{"formula": "Sb4Se5S", "case": "sheet, -0.8% uniaxial strain in its plane, at right angles to a shortest lattice vector", "xc": "PBE0@PBE", "electron affinity [eV]": 4.19}
{"formula": "AsSbSeTe2", "case": "isolated sheet", "xc": "WC", "electron affinity [eV]": 4.34}
{"formula": "BiGe2SbS5", "case": "sheet, on the lattice of InGe2SbS5", "xc": "SCAN", "remark": "doubtful", "electron affinity [eV]": 4.65}
{"formula": "AlCl3", "case": "isolated sheet", "xc": "DFT (PBE)", "electron affinity [eV]": 2.47}
{"formula": "In5GaSe6", "case": "sheet, +3% biaxial strain in its plane", "xc": "HSE06 hybrid DFT", "electron affinity [eV]": 4.29}
{"formula": "ordered In0.5Ga0.5S", "case": "isolated sheet, biaxial in-plane strain ε = -0.5%", "xc": "r2SCAN meta-GGA", "remark": "doubtful", "electron affinity [eV]": 4.35}
{"formula": "OPb", "case": "isolated sheet, εyy = +2.4%, other strain components zero, y in-plane and ⊥ shortest lattice vector", "xc": "r2SCAN meta-GGA", "electron affinity [eV]": 1.80}
{"formula": "CdF2", "case": "isolated sheet", "xc": "RPBE", "electron affinity [eV]": 4.64}
{"formula": "MoSSe", "case": "isolated sheet, biaxial in-plane strain ε = +3%", "xc": "DFT (PBEsol)", "remark": "doubtful", "electron affinity [eV]": 4.07}
{"formula": "ordered Mo0.5W0.5S2", "case": "isolated sheet", "xc": "rSCAN", "electron affinity [eV]": 4.17}
{"formula": "GaTe", "case": "sheet, on the lattice of GaSe", "xc": "r2SCAN meta-GGA", "electron affinity [eV]": 3.47}
{"formula": "BiInSnTe4", "case": "isolated sheet, biaxial in-plane strain ε = +0.75%", "xc": "DFT-LDA", "remark": "doubtful", "electron affinity [eV]": 4.75}
{"formula": "PbCdBr4", "case": "sheet, -0.5% biaxial strain in its plane", "xc": "HSE06 hybrid DFT", "electron affinity [eV]": 3.27}
{"formula": "Sb2Se2Te", "case": "isolated sheet", "xc": "DFT (PBE)", "remark": "doubtful", "electron affinity [eV]": 4.33}
{"formula": "SbP", "case": "sheet, +1.5% biaxial strain in its plane", "xc": "r2SCAN+D3(BJ)", "remark": "doubtful", "electron affinity [eV]": 4.01}
{"formula": "Ga3NP2", "case": "isolated sheet", "xc": "DFT (PBE)", "electron affinity [eV]": 3.97}